Simulation summary

* Bi₂Tl (P6/mmm), (11-21) surface: r2SCAN+rVV10 work function 3.86 eV
* Nb₂TiB₄ (Immm), (141) surface: DFT-r2SCAN work function 3.75 eV